First-principles data

## H2O on clean RuO2(110), adsorbed as the whole molecule, 0.85 per square nanometre
rev-vdW-DF2 results
d_min(O_ads-Ru_surf): 2.16 Å

## O2 on clean RuAl(110), adsorbed as the whole molecule, 1.00 per square nanometre
RPBE results
remark: at best metastable, as a reacted form is lower in r2SCAN+rVV10
d_min(O_ads-Ru_surf): 1.96 Å

## CH3C(O)2CHC(CH3)O on Ru(0001)
rev-vdW-DF2 results
d_min(O–Ru), adsorbate O to surface Ru: 1.95 Å
d_min(C–Ru), adsorbate C to surface Ru: 2.19 Å
d_max(C-C) within the adsorbate: 1.54 Å
longest C–O bond in the adsorbed species: 1.42 Å